RhPtCu2 (R3m); hybrid DFT (HSE06); density of states within about 0.2 eV of the Fermi level 0.615 states/eV per atom; mean Fermi velocity 4.955 10⁵ m/s
ThTlTe₂Cl (P1̄), Se dopant on a Cl site, 1 in 6; DFT (r2SCAN) (remark: doubtful: the moment doesn't fit the electron count, so bands are partly filled on this k-mesh); net spin moment of the cell 0.679 μB; largest spin moment on one atom 0.220 μB
In3P2As (Cc); DFT-PBEsol (remark: without LO-TO splitting); highest zone-center phonon frequency 327 cm⁻¹
ZnCu4NiSe8 (R3m); TM; density of states within about 0.4 eV of the Fermi level 0.757 states/eV per atom
AgInSe2, (11-20) film, about 9 Å thick (on the ordered crystal's own axes), with Te for the outermost Se; DFT (LDA); ionization potential 5.35 eV
NaMgCuF₆ (P312); r2SCAN+rVV10; calculated band gap 2.11 eV
CaScSb (P4/nmm), neutral Xe interstitial, 24-atom cell, from the pure elements; PET-MAD-S 1.6 (machine-learned potential); formation energy 5.19 eV
NbNi5 (F-43m); MS-B86bl; density of states within about 0.4 eV of the Fermi level 0.873 states/eV per atom